| Compound | Space group | Theory | Result |
|---|---|---|---|
| trigonal Mg2CdCl6 | P-31m | SevenNet-0+D3(BJ) (machine-learned potential) | shear modulus (Hill average) 10.22 GPa; Young's modulus (Hill average) 26.07 GPa; highest zone-centre vibration of the computed cell 274.8 cm⁻¹; energy of mixing from MgCl2 and CdCl2 in the P-3m1 structure 4.389 meV/atom; Poisson's ratio (Hill average) 0.275 |
| tetragonal Ba4Zr2SnPbO12 | I4/mmm | MACE-MPA-0 (machine-learned potential) | shear modulus (Hill average) 73.60 GPa; Young's modulus (Hill average) 186.0 GPa; highest zone-centre vibration of the computed cell 722.1 cm⁻¹; energy of mixing from Ba2ZrSnO6 and Ba2ZrPbO6 in the P4/mmm structure -0.621 meV/atom; Poisson's ratio (Hill average) 0.263; longitudinal speed of sound in a polycrystal 5.846 km/s |